Calculations on MnCoOS [Cm] ([010] axis strained uniaxially by +2%) with HSEsol yield a magnetic moment of 0.00 μ_B/atom.
Calculations on MnFePtCo [Pmmm] (-1% biaxial strain in the (100) plane) with PBE yield a magnetic moment of 0.00 μ_B/atom.
Calculations on SnReSe₄ [P2/m] with LDA yield a magnetic moment of 0.00 μ_B/atom.
Calculations on lithium nickel oxide [C2/m] with PBE yield a magnetic moment of 0.25 μ_B/atom.
With r²SCAN, we obtain for MnAu₂ [I4/mmm] a magnetic moment of 1.39 μ_B/atom. Experimentally, it has a saturation moment per atom of 1.16 μB (in a saturating field, field-induced ferromagnetic state, above 20 kOe).
With PBE, we obtain for In₂CdMnCl₆ [R3] a magnetic moment of 0.50 μ_B/atom.
With PBE, we obtain for TaVTe₈ [P422] (+1.2% isotropic strain within the (110) plane) a magnetic moment of 0.06 μ_B/atom.
Calculations on Gd2TiAlO6 [Fm-3m] with PBEsol yield a magnetic moment of 1.30 μ_B/atom.
Calculations on MoCoSi [F4̄3m] with r²SCAN yield a magnetic moment of 0.30 μ_B/atom.
Calculations on VFe₅Co₄ [P4/mmm] with PBE (remark: doubtful) yield a magnetic moment of 1.36 μ_B/atom.
With PBE+U, we obtain for TiIn3O6 [R3] a magnetic moment of 0.06 μ_B/atom.
With PBEsol, we obtain for MnFe₂Co₂Ni₇ [Amm2] a magnetic moment of 1.30 μ_B/atom.
Calculations on Bi2MnO2F5 [P-1] with PBE+U yield a magnetic moment of 0.40 μ_B/atom.
Calculations on NaMg₁₄V [P6̄m2] with LDA (VWN) yield a magnetic moment of 0.19 μ_B/atom.
Calculations on Li₂CoGe₂O₆ [Fdd2] with r²SCAN yield a magnetic moment of 0.27 μ_B/atom.
With PBE, we obtain for RuNi₂Si [Fm3̄m] (cell parameters taken from RuNi₂Ge) a magnetic moment of 0.00 μ_B/atom.
With MS2, we obtain for TiV3O8 [C2/m] a magnetic moment of 0.25 μ_B/atom.
With PBE+U, we obtain for TlMn₇O₁₂ [Im3̄] a magnetic moment of 1.33 μ_B/atom.
Calculations on a 2D sheet of MnGaAlS₄ with PBE yield a magnetic moment of 0.64 μ_B/atom.
Calculations on CaMnBO₄ [Ccc2] with r²SCAN yield a magnetic moment of 0.57 μ_B/atom.
Calculations on LaCrP₃ [P6₃/mmc] with PBE yield a magnetic moment of 0.28 μ_B/atom.
With r²SCAN, we obtain for LuVHg [Fmm2] (-3% isotropic strain within the (010) plane) a magnetic moment of 0.00 μ_B/atom.
Calculations on LuCrSn4 [Cmmm] with PBE yield a magnetic moment of 0.53 μ_B/atom.
Calculations on NbMo₂ReS₈ [P3m1] (-1.5% isotropic strain within the (0001) plane) with LDA yield a magnetic moment of 0.00 μ_B/atom.